DFT results

formula, space group, case, method, remark, result
C3H6N6O5, P21/c, at 6 GPa, optB88-vdW, -, electron band mass 4.86 mₑ
ZrFe₄Al₈, I4/mmm, external pressure of 5 GPa, MACE-MPA-0 (machine-learned potential), -, shear modulus (VRH average) 90.15 GPa; Young's modulus E in the Hill approximation 225.8 GPa; elastic tensor component C11 299.8 GPa; elastic tensor component C12 44.07 GPa; elastic tensor component C13 84.33 GPa; elastic tensor component C33 353.5 GPa
SnZn₆S₇, R3m, -, WC, doubtful: it includes the strain energy of another functional's geometry, formation energy per atom -0.70 eV/atom
Sr3Ni, P6322, on the lattice of Sr3Pt, HSE06, -, theoretical VBM–CBM gap 0.00 eV